Computed values

formula  space group  system  method  result
L12 TiPt3  -  Sn_Ti defect, doped with 25% tin  PBEsol+DMFT  long-time d-shell moment in the paramagnet (maximum over sites) 0.062 μ_B; largest equal-time local magnetic moment of any d shell 1.549 μ_B
fluorite-type PtSn2  -  Cr_Pt defect, 1 out of 8  PBEsol+DMFT  long-time d-shell moment in the paramagnet (maximum over sites) 3.129 μ_B; largest equal-time local magnetic moment of any d shell 3.418 μ_B
nickel vanadium oxide NiVO4  #74  Mo_V defect, 1 out of 6  PBEsol+DMFT  long-time d-shell moment in the paramagnet (maximum over sites) 1.508 μ_B; largest equal-time local magnetic moment of any d shell 1.676 μ_B
Fe8Al3 intermetallic  #166  (10-11) face, d_slab = 3.4 Å  PBEsol+DMFT  long-time d-shell moment in the paramagnet (maximum over sites) 2.513 μ_B; largest equal-time local magnetic moment of any d shell 2.751 μ_B
Ta3V2N5  P-6m2  -  PBEsol+DMFT  long-time d-shell moment in the paramagnet (maximum over sites) 0.027 μ_B; largest equal-time local magnetic moment of any d shell 1.682 μ_B
titanium aluminum carbide Ti5Al2C3  #166  -  PBEsol+DMFT  long-time d-shell moment in the paramagnet (maximum over sites) 0.064 μ_B; largest equal-time local magnetic moment of any d shell 1.556 μ_B
A15 V3Ge  #223  -  PBEsol+DMFT  long-time d-shell moment in the paramagnet (maximum over sites) 0.324 μ_B; largest equal-time local magnetic moment of any d shell 1.888 μ_B; quasiparticle mass renormalization 1.331
Fe  #225  -  PBEsol+DMFT  long-time d-shell moment in the paramagnet (maximum over sites) 0.603 μ_B; largest equal-time local magnetic moment of any d shell 1.911 μ_B
nickel aluminum oxide NiAl2O4  #141  Sc_Al defect, 1 out of 8  PBEsol+DMFT  long-time d-shell moment in the paramagnet (maximum over sites) 1.919 μ_B; largest equal-time local magnetic moment of any d shell 1.942 μ_B
HfZrRuRh intermetallic  #216  V_Hf^0 defect, 32-site supercell  PBEsol+DMFT  long-time d-shell moment in the paramagnet (maximum over sites) 0.104 μ_B; largest equal-time local magnetic moment of any d shell 1.474 μ_B
nickel tantalum oxide NiTa2O6  #136  C_Ni defect, 1 out of 4  PBEsol+DMFT  long-time d-shell moment in the paramagnet (maximum over sites) 1.875 μ_B; largest equal-time local magnetic moment of any d shell 1.912 μ_B
TiMnCu4Ga2 intermetallic  #123  -  PBEsol+DMFT  long-time d-shell moment in the paramagnet (maximum over sites) 3.503 μ_B; largest equal-time local magnetic moment of any d shell 3.642 μ_B
MnNi2  I41/amd  -  PBEsol+DMFT  long-time d-shell moment in the paramagnet (maximum over sites) 3.491 μ_B; largest equal-time local magnetic moment of any d shell 3.659 μ_B
YCoAl5 intermetallic  #123  Ge_Al defect (12-fold site), 1 out of 20  PBEsol+DMFT  long-time d-shell moment in the paramagnet (maximum over sites) 0.059 μ_B; largest equal-time local magnetic moment of any d shell 1.324 μ_B
Fe6Pt3PdNi2 intermetallic  #123  Cr_Fe defect (site 1 of 3), doped with 16.7% chromium  PBEsol+DMFT  long-time d-shell moment in the paramagnet (maximum over sites) 2.562 μ_B; largest equal-time local magnetic moment of any d shell 2.788 μ_B
yttrium copper fluoride YCuF6  #148  -  PBEsol+DMFT  long-time d-shell moment in the paramagnet (maximum over sites) 1.790 μ_B; largest equal-time local magnetic moment of any d shell 1.839 μ_B
vanadium selenide VSe2  #194  Sb_Se defect (site 1 of 2), doped with 12.5% antimony  PBEsol+DMFT  long-time d-shell moment in the paramagnet (maximum over sites) 0.770 μ_B; largest equal-time local magnetic moment of any d shell 2.035 μ_B
Ba2Ag2CoO2Se2  #139  (100) face, d_slab = 4.0 Å  PBEsol+DMFT  long-time d-shell moment in the paramagnet (maximum over sites) 2.661 μ_B; largest equal-time local magnetic moment of any d shell 2.718 μ_B
Heusler Zr2TiAl  -  -  PBEsol+DMFT  long-time d-shell moment in the paramagnet (maximum over sites) 1.221 μ_B; largest equal-time local magnetic moment of any d shell 1.937 μ_B
H2CoSO5  #15  -  PBEsol+DMFT  long-time d-shell moment in the paramagnet (maximum over sites) 2.877 μ_B; largest equal-time local magnetic moment of any d shell 2.899 μ_B
D019 Fe3Sn  P63/mmc  Si substituting for Sn, 25% Si  PBEsol+DMFT  long-time d-shell moment in the paramagnet (maximum over sites) 1.784 μ_B; largest equal-time local magnetic moment of any d shell 2.345 μ_B
titanium vanadium gallium sulfide Ti2V2GaS8  #44  -  PBEsol+DMFT  long-time d-shell moment in the paramagnet (maximum over sites) 0.918 μ_B; largest equal-time local magnetic moment of any d shell 1.980 μ_B
MnCoPdNi intermetallic  #131  Al_Co defect, 1 out of 8  PBEsol+DMFT  long-time d-shell moment in the paramagnet (maximum over sites) 3.758 μ_B; largest equal-time local magnetic moment of any d shell 3.875 μ_B
TaIrRh intermetallic  #194  -  PBEsol+DMFT  long-time d-shell moment in the paramagnet (maximum over sites) 0.073 μ_B; largest equal-time local magnetic moment of any d shell 1.238 μ_B; quasiparticle mass renormalization 1.038